tetragonal perovskite barium titanate, La_Ti center by DD-RSH-CAM (remark: the perfect host is probably unstable at 0 K) => La–O nearest-neighbour bond length for charge +1 2.26 Å, off-centre displacement of the La atom at charge +1 0.17 Å